Relaxed structures from a DFT study of interstitial Ga near the interface of amorphous HfO2 on amorphous In3GaZn2O8

They can include metastable forms and reference structures, such as a clean host or a free molecule. Learned potentials proposed many of the starting structures, and made any amorphous part.

A periodic cell (Ga11Hf40In30O160Zn20, charge +3), relaxed in r2SCAN:
261
Lattice="11 0 0 0 11 0 0 0 26.6804" pbc="T T T"
In 1.651 9.344 0.237
O 4.444 5.697 0.296
O 4.977 10.982 0.541
Zn 7.018 2.718 0.56
O 3.399 8.267 0.644
Ga 0.808 4.106 0.694
O 10.506 5.44 0.897
In 9.775 1.74 0.971
O 0.294 7.863 1.144
Zn 4.654 1.756 1.201
O 7.11 4.733 1.252
O 7.483 9.728 1.415
O 8.739 7.289 1.566
Zn 6.912 7.792 1.651
In 9.632 9.387 1.769
O 0.559 2.665 1.908
O 1.925 5.07 1.932
O 0.68 10.254 1.92
In 3.628 6.499 2.005
In 4.634 9.535 1.983
In 8.863 5.269 2.334
In 1.714 1 2.39
O 6.411 2.244 2.42
Ga 0.688 6.456 2.37
Zn 7.209 0.319 2.493
O 9.224 0.399 2.503
O 3.464 2.161 2.627
Zn 5.868 4.099 2.635
O 9.122 3.194 2.745
O 5.301 7.652 2.733
O 3.03 10.414 3.073
O 2.095 7.34 3.205
Zn 2.947 3.896 3.338
O 4.55 5.078 3.459
O 5.697 10.655 3.557
O 10.471 5.925 3.658
In 1.448 9.172 3.761
O 10.209 9.065 3.871
Zn 4.204 0.791 4.006
Zn 7.796 2.471 3.999
In 10.923 3.467 4.026
O 7.774 5.588 4.161
O 0.619 1.307 4.287
In 9.879 0.095 4.565
In 5.67 6.627 4.688
In 9.179 7.355 4.689
O 7.229 8.12 4.732
O 1.776 4.017 4.807
O 7.921 0.679 4.901
In 6.577 9.917 5.383
O 3.427 1.369 5.584
O 6.942 3.099 5.642
O 9.658 3.625 5.62
O 3.756 6.945 5.657
O 1.773 9.286 5.79
Ga 7.975 4.665 5.852
In 1.478 1.136 6.299
In 2.549 5.295 6.28
O 4.677 9.729 6.341
O 6.266 5.553 6.356
O 10.606 0.035 6.524
O 9.813 7.965 6.547
Ga 3.294 8.483 6.564
Zn 5.426 3.578 6.905
Ga 4.2 0.412 7.005
In 7.561 1.446 6.974
Zn 0.259 9.153 7.028
O 7.44 10.364 7.208
O 5.519 1.578 7.44
O 8.78 5.335 7.399
O 3.783 4.275 7.529
O 0.924 5.552 7.474
In 10.508 3.981 7.673
O 2.651 0.267 7.939
O 0.798 2.268 7.939
Ga 9.096 7.058 7.95
O 9.033 2.333 8.064
Zn 6.311 6.063 8.195
O 2.788 8.085 8.28
In 10.241 0.578 8.584
O 7.487 7.563 8.737
O 6.303 4.085 8.781
O 0.435 9.77 8.872
Zn 1.418 6.719 9.002
In 6.983 9.67 9.107
O 10.37 7.03 9.282
Zn 2.069 1.945 9.395
Zn 5.393 1.315 9.482
In 4.282 4.459 9.597
In 2.569 9.774 9.567
O 4.939 10.381 9.576
O 7.265 1.222 9.69
O 9.004 10.036 9.738
In 7.975 3.369 9.769
O 10.003 4.246 9.79
O 5.249 6.417 9.849
O 3.944 2.438 9.882
O 2.615 5.663 10.241
Ga 10.463 8.802 10.276
O 10.399 1.207 10.528
O 1.294 8.04 10.71
O 2.284 0.454 10.766
Ga 9.775 5.912 10.783
In 6.986 7.066 11.027
In 3.748 7.192 11.131
O 1.631 2.965 11.198
O 7.98 5.26 11.163
O 6.605 9.088 11.165
In 8.488 0.574 11.255
O 9.14 7.665 11.341
In 10.582 3.041 11.591
O 3.509 9.155 11.606
Ga 5.118 10.122 11.572
O 8.474 2.694 11.776
Zn 0.728 0.39 11.854
In 3.547 1.916 11.941
O 4.053 4.085 12.068
In 2.018 4.797 12.108
O 10.778 9.703 12.093
O 5.425 0.885 12.215
O 10.854 5.244 12.174
O 5.385 6.776 12.562
In 1.343 8.374 12.796
Zn 8.064 4.227 12.903
O 8.033 10.685 13.027
In 9.12 8.8 13.116
O 10.827 1.528 13.166
Ga 4.992 5.098 13.247
O 2.591 6.611 13.188
O 2.639 1.008 13.609
O 5.199 9.848 13.674
O 6.408 4.099 13.786
O 10.714 7.52 13.881
O 1.243 3.952 13.962
Zn 5.868 8.048 14.023
O 7.717 7.69 14.069
Hf 6.38 0.393 14.208
O 9.206 4.617 14.411
Hf 10.985 5.607 14.369
Zn 3.393 10.369 14.367
Zn 9.807 0.741 14.681
Hf 1.204 2.056 14.688
O 2.24 8.782 14.706
O 4.345 5.293 14.996
O 5.235 1.932 15.079
Hf 3.179 6.983 15.32
O 8.123 0.378 15.389
O 0.534 10.992 15.393
Zn 8.304 6.712 15.556
O 10.444 2.44 15.679
Hf 5.855 3.891 15.746
O 4.912 7.991 15.72
O 1.516 5.933 15.819
O 2.505 2.376 16.228
O 5.872 10.739 16.177
O 10.021 5.952 16.266
O 7.522 2.78 16.354
Hf 9.262 3.876 16.418
O 7.021 5.409 16.391
O 3.175 10.68 16.357
Hf 1.367 9.745 16.647
Hf 4.376 1.21 16.803
O 7.677 7.93 17.055
Hf 7.87 0.903 17.294
O 2.557 7.801 17.303
O 10.863 8.268 17.324
Hf 5.882 8.947 17.258
O 4.699 3.441 17.361
O 0.184 4.117 17.589
Hf 0.656 6.382 17.623
O 9.602 10.666 17.648
Hf 2.051 3.29 17.915
O 8.678 4.613 18.242
O 5.986 1.283 18.259
O 9.264 2.035 18.301
Hf 9.119 8.796 18.3
Hf 7.111 5.987 18.353
O 5.34 7.294 18.398
O 7.318 10.06 18.486
O 1.408 10.597 18.511
O 3.408 1.852 18.666
O 2.244 5.183 18.708
O 4.659 9.786 18.757
O 0.907 2.088 19.074
Hf 3.549 8.056 19.16
Hf 10.535 0.507 19.276
Hf 5.239 2.968 19.379
Hf 10.12 3.641 19.413
O 6.153 4.717 19.466
O 10.727 5.859 19.513
O 8.396 7.158 19.451
O 1.509 7.705 19.749
O 10.169 9.367 19.941
Hf 2.647 0.541 20.049
Hf 6.26 10.981 20.108
O 6.841 2.221 20.439
Hf 1.578 5.76 20.609
O 3.718 6.644 20.62
O 4.597 1.05 20.734
O 9.933 1.935 20.735
O 8.83 4.472 20.793
O 3.003 9.579 20.764
O 0.782 0.105 21.006
O 0.6 3.973 20.997
O 8.031 10.891 21.001
O 4.33 3.695 21.103
Hf 9.364 6.365 21.1
Hf 0.787 9.025 21.207
O 2.376 1.905 21.617
O 5.888 9.604 21.647
Hf 7.457 3.451 21.829
O 0.166 6.962 21.903
Hf 0.438 2.131 22.024
O 8.027 7.658 21.974
Hf 4.438 5.496 22.132
O 6.462 5.188 22.319
O 2.338 5.63 22.507
Hf 8.043 9.612 22.46
Hf 4.134 2.177 22.612
Hf 4.096 9.194 22.598
O 10.135 9.374 22.736
O 2.054 8.551 22.859
O 4.068 0.111 23.146
O 6.199 2.295 23.14
O 8.921 5.521 23.111
O 8.822 2.721 23.236
O 4.941 7.319 23.242
O 4.135 4.079 23.61
Hf 7.248 6.671 23.604
O 0.598 0.673 23.699
O 0.421 3.25 23.768
Hf 1.403 6.865 23.777
O 7.252 8.658 24.226
O 8.554 10.945 24.15
Hf 7.526 1.712 24.531
Hf 9.766 4.215 24.458
O 3.21 1.945 24.564
Hf 10.456 10.218 24.557
O 3.914 9.207 24.788
O 10.936 5.921 24.896
O 6.134 0.238 24.955
O 5.826 5.773 24.975
O 2.862 6.273 25.033
Hf 4.099 0.176 25.23
O 0.562 8.496 25.223
Hf 1.166 1.86 25.266
O 7.888 3.631 25.455
O 8.35 6.318 25.523
Hf 4.507 7.385 25.545
Hf 3.869 4.253 25.568
Hf 7.248 9.828 25.979
O 10.807 0.524 26.158
O 10.547 3.134 26.16
O 2.133 3.538 26.243
Ga 7.039 5.18 26.175
O 9.257 9.148 26.153
Hf 10.065 7.154 26.302
O 2.353 0.294 26.371
O 5.193 2.963 26.441
O 7.971 1.164 26.588
O 6.066 8.256 26.564

A periodic cell (Ga11Hf40In30O160Zn20, net moment 1 μB), relaxed in r2SCAN:
261
Lattice="11 0 0 0 11 0 0 0 26.6804" pbc="T T T"
O 4.246 5.602 0.222
Ga 7.106 6.664 0.182
In 1.668 9.303 0.24
O 5.085 10.897 0.451
O 3.391 8.196 0.6
Ga 0.702 4.061 0.719
O 10.409 5.411 0.787
In 9.533 1.812 0.934
O 6.949 5.066 1.145
Zn 5 1.776 1.165
O 0.228 7.826 1.178
O 8.496 7.226 1.445
O 7.494 9.71 1.505
In 9.711 9.463 1.735
O 0.454 2.615 1.871
O 1.872 5.016 1.911
In 4.651 9.482 1.935
O 0.732 10.224 1.875
In 3.617 6.416 2.006
In 1.71 0.998 2.327
In 8.781 5.245 2.323
O 3.48 2.122 2.426
Ga 0.694 6.424 2.378
Zn 7.24 0.398 2.502
O 9.252 0.414 2.494
O 6.318 2.211 2.572
O 9.026 3.171 2.688
Zn 6.039 4.147 2.711
Zn 7.17 8.152 2.654
O 5.249 7.614 2.761
O 3.069 10.394 3.027
O 2.093 7.315 3.199
Zn 2.948 3.769 3.327
O 4.463 5.005 3.419
O 10.51 5.654 3.537
O 5.75 10.572 3.539
Zn 4.312 0.863 3.815
In 1.532 9.175 3.834
O 7.34 5.195 3.919
O 10.286 9.072 3.878
Zn 7.728 2.498 4.037
In 10.884 3.469 3.95
O 0.634 1.338 4.237
In 9.935 0.096 4.585
O 7.23 8.075 4.602
In 5.574 6.504 4.662
O 7.96 0.677 4.927
O 1.806 3.791 4.89
In 9.376 7.355 4.898
O 3.519 1.369 5.439
In 6.608 9.887 5.393
O 9.685 3.75 5.619
O 7.032 3.126 5.765
Ga 8.014 4.781 5.78
O 3.764 6.855 5.767
O 1.854 9.102 5.889
In 1.555 1.497 6.196
In 2.544 5.197 6.271
O 6.325 5.61 6.358
O 4.718 9.684 6.407
O 10.764 0.18 6.545
O 9.782 8.262 6.742
Ga 3.38 8.401 6.676
Ga 4.218 0.426 6.869
Zn 5.48 3.574 6.896
In 7.612 1.441 6.978
Zn 0.354 9.303 7.066
O 7.459 10.355 7.225
O 5.543 1.546 7.432
O 0.923 5.624 7.438
O 3.806 4.198 7.53
O 8.741 5.408 7.482
In 10.469 4.065 7.67
O 2.685 0.437 7.855
O 0.849 2.434 7.954
Ga 9.106 7.152 7.993
O 9.063 2.352 8.108
Zn 6.464 6.042 8.197
O 2.97 8.109 8.494
In 10.352 0.65 8.582
O 6.34 4.067 8.799
O 7.504 7.617 8.822
Zn 1.363 6.704 9.003
O 0.558 9.824 8.961
In 7.042 9.736 9.144
O 10.38 7.061 9.323
Zn 5.399 1.323 9.426
Zn 2.106 2.107 9.403
In 2.664 10.019 9.473
In 4.346 4.467 9.583
O 4.904 10.404 9.634
O 7.271 1.168 9.716
In 8.012 3.371 9.781
O 10.019 4.292 9.827
O 5.315 6.406 9.796
O 9.091 10.062 9.758
O 3.997 2.468 9.927
O 2.655 5.652 10.178
Ga 10.531 8.823 10.308
O 10.447 1.265 10.537
In 3.703 7.413 10.62
O 2.313 0.57 10.779
Ga 9.775 5.956 10.818
O 1.29 7.901 10.778
In 6.974 7.11 11.064
O 1.655 3.048 11.213
O 7.979 5.301 11.193
O 6.598 9.139 11.18
In 8.552 0.591 11.259
O 9.146 7.705 11.375
In 10.613 3.094 11.621
O 3.469 9.178 11.637
Ga 5.097 10.148 11.609
O 8.494 2.716 11.791
Zn 0.758 0.415 11.852
In 3.574 1.977 11.974
O 4.055 4.12 12.1
In 2.053 4.895 12.08
O 10.844 9.717 12.104
O 10.872 5.29 12.199
O 5.435 0.912 12.262
O 5.276 6.859 12.505
In 1.405 8.381 12.81
Zn 8.102 4.27 12.915
O 8.07 10.708 13.037
In 9.148 8.823 13.141
O 10.832 1.539 13.168
Ga 5.003 5.187 13.213
O 2.305 6.521 13.446
O 2.647 1.026 13.619
O 5.199 9.87 13.69
O 6.422 4.18 13.763
O 1.248 3.945 13.955
O 10.714 7.595 13.952
Zn 5.828 8.046 13.999
O 7.693 7.712 14.053
Hf 6.388 0.414 14.199
O 9.268 4.667 14.405
Hf 0.086 5.674 14.38
Zn 3.401 10.393 14.387
Zn 9.814 0.746 14.682
Hf 1.207 2.083 14.678
O 2.266 8.803 14.747
O 4.364 5.329 14.986
O 5.249 1.961 15.064
O 8.123 0.402 15.389
Hf 3.155 6.967 15.368
O 0.528 10.991 15.393
Zn 8.324 6.732 15.526
O 10.447 2.443 15.684
Hf 5.865 3.923 15.716
O 4.899 8.011 15.72
O 1.546 5.864 15.94
O 2.508 2.404 16.224
O 5.874 10.773 16.182
O 7.535 2.812 16.322
O 10.039 5.991 16.273
Hf 9.283 3.908 16.392
O 7.018 5.446 16.368
O 3.177 10.72 16.372
Hf 1.375 9.752 16.635
Hf 4.382 1.255 16.801
O 7.66 7.95 17.044
Hf 7.852 0.928 17.287
O 4.722 3.456 17.338
O 2.54 7.825 17.327
O 10.85 8.297 17.332
Hf 5.859 8.966 17.251
O 0.153 4.12 17.605
O 9.575 10.68 17.626
Hf 0.628 6.413 17.671
Hf 2.025 3.308 17.909
O 8.648 4.626 18.215
O 5.982 1.308 18.264
O 9.248 2.045 18.283
Hf 7.102 6.011 18.334
Hf 9.092 8.817 18.294
O 5.321 7.328 18.396
O 7.304 10.077 18.496
O 1.405 10.605 18.498
O 3.407 1.888 18.666
O 2.23 5.178 18.735
O 4.644 9.813 18.757
O 0.906 2.087 19.053
Hf 10.536 0.515 19.242
Hf 3.526 8.085 19.183
Hf 5.239 3.001 19.382
Hf 10.076 3.642 19.413
O 6.091 4.779 19.436
O 10.687 5.85 19.515
O 8.381 7.175 19.451
O 1.468 7.696 19.742
O 10.14 9.408 19.922
Hf 2.632 0.561 20.047
Hf 6.227 10.972 20.122
O 6.824 2.265 20.447
Hf 1.537 5.741 20.612
O 3.705 6.685 20.631
O 4.579 1.054 20.737
O 9.916 1.911 20.691
O 8.756 4.469 20.755
O 2.969 9.588 20.752
O 0.763 0.103 20.987
O 0.54 3.964 20.998
O 4.289 3.697 21.084
Hf 9.31 6.341 21.123
O 7.952 10.885 21.069
Hf 0.74 9.034 21.207
O 2.339 1.911 21.609
O 5.823 9.549 21.618
Hf 7.463 3.424 21.9
O 0.127 6.935 21.886
Hf 0.387 2.09 22.038
O 7.987 7.611 22.003
Hf 4.425 5.495 22.118
O 6.425 5.147 22.388
O 2.313 5.611 22.479
Hf 7.989 9.56 22.502
Hf 4.113 2.183 22.611
Hf 4.066 9.174 22.613
O 10.114 9.316 22.713
O 2.02 8.547 22.836
O 4.01 0.101 23.123
O 8.877 5.443 23.1
O 6.176 2.288 23.152
O 8.881 2.612 23.157
O 4.886 7.264 23.276
O 4.122 4.1 23.599
O 0.546 0.622 23.668
Hf 7.236 6.618 23.694
Hf 1.344 6.853 23.731
O 0.432 3.202 23.761
O 8.565 10.889 24.103
O 7.2 8.643 24.258
Hf 9.744 4.13 24.444
O 3.147 1.956 24.516
Hf 7.537 1.63 24.556
Hf 10.418 10.173 24.572
O 6.115 0.166 24.835
O 10.915 5.877 24.826
O 3.932 9.196 24.783
O 2.795 6.255 24.967
Hf 4.097 0.189 25.208
O 5.966 5.885 25.199
O 0.562 8.441 25.212
Hf 1.097 1.782 25.274
O 7.998 3.479 25.326
Hf 3.656 4.186 25.53
O 8.385 6.438 25.49
Hf 4.432 7.32 25.521
O 10.761 0.462 26.139
O 10.489 3.05 26.126
Hf 7.215 9.903 26.07
O 1.989 3.466 26.237
Zn 6.486 4.129 26.214
O 9.233 9.129 26.163
O 2.342 0.243 26.302
O 5.042 2.886 26.254
Hf 10.128 7.12 26.253
O 7.904 0.929 26.516
O 6.056 8.175 26.641

A periodic cell (Ga11Hf40In30O160Zn20, charge +2, net moment 1 μB), relaxed in r2SCAN:
261
Lattice="11 0 0 0 11 0 0 0 26.6804" pbc="T T T"
O 7.932 1.274 0.113
In 1.813 9.237 0.222
O 4.633 5.689 0.322
Zn 7.095 3.092 0.394
O 4.089 0.181 0.567
O 3.586 8.264 0.591
Ga 0.918 4.101 0.7
O 10.571 5.462 0.938
In 9.795 1.826 1.024
O 0.418 7.838 1.134
Zn 4.67 1.916 1.185
O 7.172 4.93 1.271
O 6.828 9.804 1.25
O 8.796 7.447 1.747
In 9.95 9.374 1.784
O 0.923 10.293 1.836
O 2.048 5.118 1.872
O 0.618 2.696 1.957
In 3.758 6.569 1.991
In 4.704 9.706 1.97
Zn 7.248 0.499 2.117
O 6.436 2.39 2.311
O 9.224 0.251 2.436
In 8.935 5.315 2.371
Ga 0.804 6.457 2.387
Zn 7.139 8.176 2.386
In 1.811 1.048 2.531
O 3.528 2.265 2.695
Zn 5.942 4.203 2.657
O 9.14 3.206 2.777
O 5.275 7.797 2.855
O 2.207 7.359 3.197
O 3.146 10.475 3.256
Zn 3.002 3.999 3.36
O 4.616 5.17 3.486
O 5.83 10.88 3.507
O 10.589 5.914 3.67
O 10.444 9.092 3.911
In 1.647 9.174 3.883
Zn 4.336 0.953 4.041
Zn 7.726 2.468 3.962
In 10.953 3.506 4.062
O 7.885 5.693 4.209
O 0.628 1.346 4.329
O 7.383 8.309 4.437
In 9.92 0.092 4.565
In 5.666 6.711 4.725
In 9.317 7.395 4.675
O 1.819 4.068 4.821
O 8.021 0.782 4.943
In 6.642 10.031 5.305
O 3.465 1.418 5.619
O 6.967 3.174 5.647
O 9.719 3.722 5.675
O 3.784 6.974 5.736
Ga 8.033 4.723 5.871
O 1.845 9.252 5.926
In 1.516 1.162 6.332
In 2.572 5.321 6.307
O 4.758 9.74 6.345
O 6.347 5.678 6.356
O 10.652 0.046 6.55
O 9.802 7.996 6.574
Ga 3.384 8.498 6.683
Zn 5.457 3.59 6.902
Ga 4.25 0.423 7
In 7.614 1.486 6.973
Zn 0.267 9.166 7.056
O 7.478 10.383 7.177
O 5.567 1.597 7.441
O 3.836 4.31 7.536
O 8.775 5.34 7.485
O 0.953 5.597 7.508
In 10.541 4.016 7.705
O 2.705 0.286 7.952
O 0.832 2.299 7.966
Ga 9.098 7.075 7.977
O 9.07 2.358 8.092
Zn 6.331 6.083 8.21
O 2.914 8.084 8.414
In 10.272 0.591 8.597
O 6.322 4.098 8.781
O 7.496 7.6 8.764
O 0.478 9.774 8.908
Zn 1.433 6.744 9.035
In 7.009 9.713 9.089
O 10.379 7.055 9.304
Zn 2.085 1.984 9.421
Zn 5.419 1.347 9.477
In 4.308 4.471 9.608
In 2.6 9.828 9.583
O 4.966 10.412 9.581
O 7.289 1.222 9.692
O 9.031 10.05 9.741
In 8.002 3.393 9.765
O 10.034 4.268 9.823
O 3.965 2.454 9.899
O 5.271 6.422 9.851
O 2.63 5.659 10.254
Ga 10.479 8.815 10.296
O 10.42 1.22 10.541
O 1.303 8.016 10.749
O 2.295 0.49 10.782
Ga 9.785 5.933 10.805
In 6.996 7.096 11.027
In 3.741 7.239 11.057
O 1.639 2.988 11.219
O 7.986 5.283 11.169
O 6.63 9.121 11.169
In 8.509 0.587 11.262
O 9.148 7.683 11.364
In 10.59 3.055 11.607
O 3.525 9.184 11.605
Ga 5.137 10.147 11.563
O 8.477 2.712 11.773
Zn 0.743 0.397 11.875
In 3.556 1.938 11.96
O 4.052 4.093 12.086
In 2.023 4.818 12.128
O 10.789 9.709 12.109
O 5.434 0.906 12.224
O 10.857 5.266 12.201
O 5.359 6.797 12.54
In 1.324 8.354 12.819
Zn 8.049 4.238 12.9
O 8.054 10.712 13.044
In 9.117 8.815 13.136
O 10.801 1.53 13.165
Ga 4.984 5.128 13.248
O 2.563 6.605 13.234
O 2.604 1.005 13.592
O 5.191 9.864 13.671
O 6.392 4.111 13.781
O 10.692 7.527 13.919
O 1.222 3.948 13.973
Zn 5.851 8.06 13.991
O 7.701 7.703 14.077
Hf 6.364 0.411 14.208
Zn 3.373 10.368 14.337
O 9.185 4.62 14.418
Hf 10.968 5.606 14.391
Zn 9.767 0.736 14.671
Hf 1.174 2.052 14.687
O 2.224 8.777 14.714
O 4.321 5.291 14.996
O 5.199 1.925 15.072
Hf 3.148 6.971 15.335
O 8.087 0.39 15.403
O 0.474 10.962 15.381
Zn 8.281 6.705 15.558
O 10.416 2.436 15.664
Hf 5.821 3.883 15.74
O 4.89 7.981 15.685
O 1.49 5.92 15.847
O 2.466 2.38 16.223
O 5.852 10.744 16.169
O 9.993 5.95 16.282
O 3.114 10.708 16.303
O 7.482 2.778 16.356
Hf 9.233 3.863 16.419
O 6.97 5.418 16.382
Hf 1.346 9.733 16.626
Hf 4.341 1.195 16.814
O 7.645 7.929 17.056
Hf 5.829 8.934 17.208
Hf 7.805 0.895 17.307
O 4.671 3.409 17.339
O 2.534 7.81 17.322
O 10.818 8.276 17.369
O 0.141 4.098 17.591
Hf 0.64 6.402 17.65
O 9.509 10.642 17.66
Hf 2.018 3.298 17.908
O 9.255 2.04 18.232
O 8.612 4.602 18.237
O 5.944 1.253 18.271
Hf 7.057 5.991 18.344
Hf 9.058 8.771 18.334
O 5.303 7.346 18.404
O 7.257 10.023 18.532
O 1.316 10.627 18.47
O 4.518 9.866 18.568
O 3.367 1.862 18.656
O 2.2 5.169 18.71
O 0.893 2.101 19.114
Hf 10.504 0.518 19.212
Hf 3.554 8.108 19.233
Hf 5.237 2.953 19.374
Hf 10.056 3.633 19.399
O 6.003 4.774 19.402
O 10.682 5.846 19.497
O 8.355 7.131 19.466
O 1.456 7.684 19.733
Hf 2.537 0.601 20.042
O 10.013 9.412 20.04
Hf 6.011 10.736 20.069
O 6.823 2.29 20.449
Hf 1.546 5.746 20.614
O 3.633 6.601 20.617
O 4.532 1.009 20.693
O 9.815 1.895 20.681
O 2.784 9.629 20.722
O 8.756 4.434 20.776
O 0.675 0.127 20.976
O 0.506 3.975 20.998
O 5.276 9.096 20.987
O 4.263 3.622 21.072
Hf 9.343 6.295 21.084
Hf 0.751 9.031 21.197
O 7.489 10.709 21.407
O 2.313 1.862 21.681
Hf 7.509 3.326 21.915
O 0.137 6.919 21.908
Hf 0.322 2.116 22.008
O 8.081 7.59 22.016
Hf 4.43 5.421 22.072
O 6.453 5.085 22.303
O 2.326 5.567 22.508
Hf 4.004 9.078 22.512
Hf 4.148 2.104 22.578
Hf 8.334 9.494 22.616
O 2.035 8.477 22.835
O 10.329 9.374 22.852
O 4.223 0.012 23.062
O 8.902 5.396 23.112
O 6.222 2.192 23.227
O 8.918 2.53 23.233
O 4.886 7.223 23.198
O 0.41 0.773 23.623
O 4.141 4.016 23.572
Hf 7.256 6.496 23.614
O 0.455 3.274 23.753
Hf 1.364 6.779 23.774
O 7.264 8.563 24.139
O 8.636 10.794 24.357
O 3.204 1.863 24.513
Hf 9.722 4.125 24.498
Hf 7.557 1.595 24.63
O 4.044 9.127 24.711
Hf 10.724 10.236 24.724
O 5.838 5.669 24.947
O 10.914 5.846 24.89
O 2.854 6.213 25.075
Hf 4.019 0.099 25.155
O 6.134 0.099 25.231
Hf 1.152 1.927 25.167
O 0.557 8.327 25.233
O 7.999 3.473 25.366
Hf 4.488 7.338 25.416
Hf 3.99 4.228 25.53
O 1.952 10.749 25.461
O 8.354 6.319 25.574
Hf 7.334 9.606 25.912
O 10.785 0.677 26.201
O 10.653 3.216 26.189
O 2.258 3.465 26.262
Hf 10.123 7.08 26.308
O 9.346 9.144 26.313
O 5.252 2.931 26.353
O 6.246 7.871 26.451
Ga 6.728 6.05 26.573
